r2SCAN+rVV10 with HSE06 band edges run on Al4Sb3As (space group P-43m), Er on Al's site, an ordered alloy, in the growth that favours it most, with chemical potentials relative to the elements of -2.35 eV for Er and 0 eV for Al (remark: the defect may not keep this charge in a larger cell; the guest's 4f shell is frozen; not checked against measurements) finished: defect formation energy at the valence band maximum (q = -1) = 3.98 eV
r2SCAN with HSE06 band edges run on HfZrO4 (space group P-1), W on Hf's site, an ordered alloy, in the growth that favours it most, with chemical potentials relative to the elements of 0 eV for W and -5.11 eV for Hf (remark: not checked against measurements) finished: defect formation energy at the valence band maximum (q = -3) = 16.19 eV
r2SCAN+rVV10 with HSE06 band edges run on alpha-GeSe, gadolinium incorporated on the germanium sublattice, at chemical potentials of 0 eV (Gd) and 0 eV (Ge) with respect to the elemental reference phases (remark: not converged with the cell's size; the guest's 4f shell is frozen; not checked against measurements) finished: defect formation energy at the valence band maximum (q = +1) = -4.48 eV, formation energy with the Fermi level at midgap = -3.81 eV
r2SCAN with HSE06 band edges run on InAl3P4 (space group P-43m), interstitial Pt, an ordered alloy, in the growth that favours it most, with chemical potentials relative to the elements of -1.34 eV for Pt (remark: a lower state may be missing; not checked against measurements) finished: defect formation energy at the valence band maximum (q = +2) = 1.86 eV, defect formation energy at the valence band maximum (q = +1) = 2.02 eV, defect formation energy at the valence band maximum (q = 0) = 2.71 eV, defect formation energy at the valence band maximum (q = -1) = 5.28 eV, defect formation energy at the valence band maximum (q = -2) = 7.85 eV, formation energy with the Fermi level at midgap = 2.71 eV
r2SCAN with HSE06 band edges run on ferroelectric LiTaO3 (space group R3c), Rh on Li's site, in the growth that favours it most, with chemical potentials relative to the elements of 0 eV for Rh and -3.09 eV for Li (remark: an unsure finite-size correction; not checked against measurements) finished: defect formation energy at the valence band maximum (q = +5) = -8.97 eV
r2SCAN with HSE06 band edges + a hydrogenic model with r2SCAN's band mass run on MgZnO2 (space group Pmc21, no. 26), Er_Zn center, ordered alloy phase, chemical potential of erbium set to 0 eV and of zinc to 0 eV, measured from their elemental values (remark: the guest's 4f shell is frozen; not checked against measurements) finished: defect formation energy at the valence band maximum (q = 0) = -2.79 eV
r2SCAN with HSE06 band edges run on sphalerite (ZnS), As_Zn center, dopant-favourable growth limit, (Δμ_As, Δμ_Zn) = (0, -1.63) eV with respect to the elements (remark: an unsure finite-size correction; not checked against measurements) finished: defect formation energy at the valence band maximum (q = +3) = -0.04 eV, defect formation energy at the valence band maximum (q = -3) = 12.01 eV
r2SCAN+rVV10 with HSE06 band edges + a hydrogenic model with r2SCAN's band mass run on rock-salt PbSe (space group Fm-3m, no. 225), P_Pb center, dopant-favourable growth limit, (Δμ_P, Δμ_Pb) = (0, -0.97) eV with respect to the elements (remark: not checked against measurements) finished: defect formation energy at the valence band maximum (q = 0) = 1.65 eV
r2SCAN+rVV10 with HSE06 band edges run on Ge4SeS3 (space group P-1, no. 2), Cr_Ge center, ordered alloy, 2i site, 2 S + 1 Se nearest neighbours at a mean 2.48 Å, under the growth conditions most favourable to the defect, Δμ_Cr = -1.76 eV, Δμ_Ge = 0 eV (remark: not checked against measurements) finished: defect formation energy at the valence band maximum (q = +1) = 1.02 eV, defect formation energy at the valence band maximum (q = 0) = 1.32 eV, defect formation energy at the valence band maximum (q = -1) = 2.57 eV, formation energy with the Fermi level at midgap = 1.32 eV
r2SCAN with HSE06 band edges run on α-Ga2O3 (space group R-3c), interstitial Au, in the growth that favours it most, with chemical potentials relative to the elements of 0 eV for Au (remark: a lower state may be missing; not checked against measurements) finished: defect formation energy at the valence band maximum (q = +1) = 4.64 eV, defect formation energy at the valence band maximum (q = -1) = 13.21 eV
r2SCAN+rVV10 with HSE06 band edges run on galena (PbS) (space group Fm-3m), interstitial Si, in the growth that favours it most, with chemical potentials relative to the elements of 0 eV for Si (remark: a lower state may be missing; not checked against measurements) finished: defect formation energy at the valence band maximum (q = +4) = -0.30 eV, defect formation energy at the valence band maximum (q = +2) = 0.82 eV, formation energy with the Fermi level at midgap = 1.31 eV
r2SCAN with HSE06 band edges run on Al8SbAs7 (space group F-43m), interstitial Ni, an ordered alloy, in the growth that favours it most, with chemical potentials relative to the elements of -0.8 eV for Ni (remark: a lower state may be missing; not checked against measurements) finished: defect formation energy at the valence band maximum (q = +2) = 1.72 eV, defect formation energy at the valence band maximum (q = +1) = 1.55 eV, defect formation energy at the valence band maximum (q = 0) = 2.05 eV, defect formation energy at the valence band maximum (q = -2) = 5.79 eV, formation energy with the Fermi level at midgap = 2.05 eV
HSE06 hybrid DFT run on HfO2 (space group P42/nmc), Gd on Hf's site, with the pure elements as reservoirs (remark: a hybrid suits this metal reservoir poorly; the guest's 4f shell is frozen; not checked against measurements) finished: defect formation energy at the valence band maximum (q = +1) = 1.02 eV
HSE06 hybrid DFT run on wurtzite BeO (space group P63mc, no. 186), C_i center, using elemental reference phases for the atomic chemical potentials (remark: a lower state may be missing; not checked against measurements) finished: defect formation energy at the valence band maximum (q = +4) = -2.03 eV, defect formation energy at the valence band maximum (q = +2) = 1.74 eV, defect formation energy at the valence band maximum (q = +1) = 5.14 eV, defect formation energy at the valence band maximum (q = -1) = 14.71 eV, defect formation energy at the valence band maximum (q = -2) = 21.20 eV
r2SCAN with HSE06 band edges + a hydrogenic model with r2SCAN's band mass run on Ga7AlAs8 (space group F-43m, no. 216), Cd_Ga center, ordered-alloy host, defect on the 24g Wyckoff position with 4 As neighbours (mean distance 2.46 Å), growth extreme that favours the defect, μ_Cd − μ_Cd(elemental) = -0.23 eV, μ_Ga − μ_Ga(elemental) = -0.8 eV (remark: not checked against measurements) finished: defect formation energy at the valence band maximum (q = 0) = 1.01 eV
r2SCAN with HSE06 band edges run on C (space group Fd-3m), interstitial Zn, in the growth that favours it most, with chemical potentials relative to the elements of 0 eV for Zn (remark: a lower state may be missing; an unsure finite-size correction; not checked against measurements) finished: defect formation energy at the valence band maximum (q = +2) = 15.84 eV